Task: estimate the r2SCAN ΔSCF on r2SCAN+rVV10 geometries result for a surface Rh atom (bonded to 9 Rh, and to Ge and Cl of the adsorbate; 0.1 Å above the adsorbate-free surface's top heavy atom; one of 2 alike) beside reacted GeCl4 (split into Ge (on Rh) and 4 × Cl (on Rh)) on bare Rh(111) (coverage 1.01 per nm²) (remark: its lab check passed, but had no case like this; other products may be lower).
Answer: Rh 3d5/2 core-level binding energy (CLBE, Fermi-level reference, aligned to one measured peak) 306.95 eV, rhodium 3d5/2 core-electron binding energy shift (ΔCEBE) from the same level in the substrate -0.27 eV, Rh 3d5/2 core-level shift excluding final-state screening, relative to the same line of the substrate -0.39 eV and final-state component of the Rh 3d5/2 CLS (referenced to the substrate line) 0.12 eV